Crystal & Symmetry & System & Method & Remark & Result \\
\hline
Nb$_2$Te & P4/nmm, no. 129 & - & r2SCAN+rVV10 & - & theoretical electronic band gap E$_g$ with SOC included 0.00 eV \\
CuMgVO$_4$ & Cmcm, no. 63 & $\mathrm{Vac_{Cu}}$ center & r2SCAN with HSE06 band edges & further charges may be stable & (1−/0) acceptor level above the valence band 0.54 eV; (1−/0) acceptor level below the conduction band 2.10 eV \\